{"formula": "TiN (100), bare", "case": "reaction SiMe3(NEt2) → C7H18NSi* + H* (by C-H scission, with the H going to the surface's N; SiMe3(NEt2) = (diethylamino)trimethylsilane), A = 1.16 nm² per cell", "xc": "r2SCAN+rVV10", "remark": "not checked against measurements", "reaction energy from the separated reactants to the adsorbed products [eV]": -0.10}